DFT results

[PBEsol] Mg6GeO8 (space group Fm-3m): reciprocal of the direction-averaged inverse hole effective mass = 1.128 m_0, Hill shear modulus = 106.4 GPa, Young's modulus E in the Hill approximation = 256.5 GPa, elastic stiffness constant C11 = 261.9 GPa, elastic stiffness constant C12 = 86.72 GPa